First-principles data

Q: What does rev-vdW-DF2 give for an ordered monolayer of the phosphonic acid C12H27O3P (R-PO(OH)2 → RPO3H* + ½ H2, R = dodecyl) on pristine RuAl(110) (3.19 × 10¹⁴ molecules/cm², 2 per cell) (remark: this kind of calculation missed its lab check; r2SCAN+rVV10's magnetism here may be an artefact; such tilts were far too large)?
A: The mean θ<sub>tilt</sub> (tail axis to surface normal) is 57 °.

Q: What does ωB97M-V/SMD//B3LYP-D4 with no outer waters give for the aqueous conversion of [WO2(C2HO4)(C2O4)(OH)]²⁻ (distorted octahedral, singlet, ligand bound by 3 carboxyl O, protonated at carboxyl O) to [WO2(C2O4)2]²⁻ (octahedral, singlet, ligand bound by 4 carboxyl O) (balanced by liquid water; ligand, in any protonation state: oxalate) (remark: not checked against measurements)?
A: The standard Gibbs free energy change at 25 °C is -20.7 kJ/mol.

Q: What does PBEsol on HSE06 geometries give for substitutional ruthenium on the aluminum site in wurtzite AlN (charge +2, spin 1/2, about Cs symmetry, nucleus: Al with 4 N at 1.86 to 1.96 Å, 3.05 Å from the atom with the most spin, mean of 2 alike) (remark: the isotropic part lacks core polarization)?
A: The ²⁷Al isotropic hyperfine coupling constant is 4.95 MHz and the ²⁷Al dipolar hyperfine coupling b (A<sub>∥</sub> = a<sub>iso</sub> + 2b) is 1.15 MHz.

Q: What does HSE06 ΔSCF on r²SCAN geometries give for a pair made of substitutional lanthanum on the hafnium site and substitutional phosphorus on the silicon site in HfSiO<sub>4</sub> [I4<sub>1</sub>/amd] (charge 0, atom: O with 1 P at 1.53 Å, 1 Hf at 2.24 Å and 1 La at 2.51 Å, 1.5 Å from the defect) (remark: such values missed their lab check)?
A: The O 1s binding energy shift with respect to the pristine bulk is 0.88 eV.

Q: What does HSE06 ΔSCF on r²SCAN+rVV10 geometries give for a surface Hf atom (bonded to 6 O, and to F of the adsorbate; 1.0 Å below the adsorbate-free surface's top heavy atom) beside reacted HF (split into F (on Hf) and H (on O)) on surface-hydroxylated m-HfO<sub>2</sub>(001) (7.6 OH_br/nm²) (at a coverage of 0.95/nm²) (remark: its lab check passed, but had no case like this; its calibration, in a metal, may not carry over; other products may be lower; less sure for a transition metal in a compound)?
A: The Hf 4f7/2 binding energy (referenced to the vacuum level of the adsorbate-free surface, calibrated to one measured line) is 21.84 eV.

Q: What does RPBE//r²SCAN+rVV10 give for the etch step XeF2(g) → F (on 1 Pt) + XeF (on 1 Pt) (XeF2 breaking its Xe-F bond) on bare Pt(111) (1.07 nm² cell) (remark: not checked against measurements; a structure isn't fully relaxed; its electronic state is in doubt)?
A: The intrinsic activation energy (relative to the adsorbed reactant) is 0.12 eV, the transition state energy with respect to the separated reactants is 0.36 eV, the activation barrier in the reverse direction is 0.80 eV and the effective barrier, defined as the largest rise from any state to a later state is 0.36 eV.

Task: estimate the r²SCAN result for an O atom (bonded to 2 Ga and 1 Zn; 3.68 Å from the defect) at interstitial H (charge +1; as a hydroxyl; nearest metals Ga at 2.5 Å, Ga at 2.5 Å, Zn at 2.9 Å, In at 3.0 Å and In at 4.0 Å) in amorphous In-Ga-Zn oxide (In:Ga:Zn = 1:2:1) (remark: not checked against measurements; a learned potential made the glass; includes a lasting rearrangement of the glass; without the cell's charged background, about 0.2 eV higher per unit of positive charge; with the core hole its sign may differ).
Answer: initial-state ΔBE(O 1s) vs. the O mean in the defect-free film -0.11 eV and initial-state O 1s core-level binding energy shift relative to the same atom in the defect-free structure 0.01 eV

Task: estimate the r²SCAN+rVV10 result for the band of the symmetric Mo-C stretch of CH bonded to two C and three Mo (mixed with the Mo-C stretch of C bonded to three C and Mo; one mode per cell) at the reacting site after the step Pt(MeCp)Me3 → Pt(MeCp)Me2* + Me* on bare Mo(110) (1.1 nm² cell) (remark: such values missed their lab check in r2SCAN+rVV10; other bonds also changed, which the equation doesn't show; the product may have lower forms).
Answer: wave number (harmonic) 346 cm⁻¹ and harmonic frequency of the deuterated isotopologue (D replacing H) 340 cm⁻¹

Task: estimate the LAK ΔSCF on r²SCAN geometries result for a Ga atom (neighbours O at 1.81, 1.86, 1.89 and 1.89 Å; nearest metal Zn at 3.06 Å) in a-In–Ga–Zn–O with cation ratio In:Ga:Zn = 2:1:3 (melt-quench model no. 6, without defects) (remark: not checked against measurements; a learned potential made the glass).
Answer: Ga 2p binding energy relative to the average for gallium in the defect-free film 0.34 eV

Q: What does RPBE+D4 give for Cu diffusion along the coincidence interface of Ru(0001) with two sheets of graphene (matched at 13:16 surface cells, rotated by 13.9°, graphene strained by -1% and -1%) (remark: the same calculation in r2SCAN missed its lab check; an idealized interface; its electronic state is unsure; its dispersion energy is unsure)?
A: The energy difference between substitutional Cu and the most stable state of Cu there is 0.00 eV and the energy of substitutional Cu paired with an Ru-site vacancy, relative to the lowest-energy Cu state there is 1.42 eV.

Task: estimate the HSE06 on r²SCAN+rVV10 geometries result for Zn+Hf co-substituted Al<sub>0.75</sub>Sc<sub>0.25</sub>N in the zinc blende structure (cation site fractions: Zn 4.17%, Hf 4.17%) (zero pressure, one Al<sub>32</sub>Sc<sub>12</sub>Hf<sub>2</sub>Zn<sub>2</sub>N<sub>48</sub> SQS) (remark: this method missed its lab check).
Answer: computed energy gap (counting any defect levels) 3.39 eV

Task: estimate the LAK on r²SCAN geometries result for an O atom (bonded to 3 In and 1 Zn; 3.68 Å from the defect) at interstitial H (charge -1; as H on metal; nearest metals Zn at 1.7 Å, Zn at 2.0 Å, In at 2.0 Å, In at 2.8 Å and Zn at 3.3 Å) in amorphous In-Zn oxide (In:Zn = 1:2) (remark: such values missed their lab check; a learned potential made the glass; it may ionize in a larger cell; usually not the lowest form at this charge).
Answer: electric quadrupole coupling constant C_Q of the O-17 nucleus -2.56 MHz

Task: estimate the optB88-vdW//rev-vdW-DF2 result for *Ir(CH<sub>2</sub>CHCH<sub>2</sub>)(CO)<sub>3</sub> → *Ir(CH<sub>2</sub>CHCH)(CO)<sub>3</sub> + *H on Ir(111) predosed with oxygen to 7.4 atoms nm⁻² (cell cross-section 1.61 nm^2) (remark: the same calculation in rev-vdW-DF2 missed its lab check on clean surfaces' barriers; the barrier may be far too high, as the path may not begin at the reactant's lowest pose; the clean surface was searched harder than the layer).
Answer: transition-state destabilization relative to the clean surface, both energies referenced to the gas (positive = less stable) 2.01 eV

Q: What does LAK on r²SCAN geometries give for BN in the cubic F-43m structure with 1.56% of the N atoms replaced by Si (1.3×10²¹ cm⁻³) (neutral dopants in a periodic supercell, lattice constants fixed at the undoped r2SCAN values, 3m site symmetry, without SOC) (remark: not checked against measurements; another form is close in energy, and other methods may prefer it)?
A: The Si contribution to the conduction band minimum is 2.1 % and the difference in conduction band edge energy between spin channels (minority minus majority) is 0.026 eV.

Task: estimate the r²SCAN result for Mg substituting for Ni at the Σ9 (221)[1-10] symmetric tilt grain boundary in CsCl-type NiAl (substituting for Ni 1.3 Å from the boundary plane, one solute atom per 0.74 nm²) (remark: not checked against measurements).
Answer: segregation energy relative to a substitutional site in bulk NiAl (negative = favorable segregation) -0.59 eV

Q: What does B2GP-PLYP-D3(BJ)//ωB97X-D3(BJ) give for the gas-phase dissociation Zr(NMe2)3(SMe) → Zr(NMe2)2(SMe) + NMe2 (remark: not checked against measurements)?
A: The D_0 is 3.97 eV.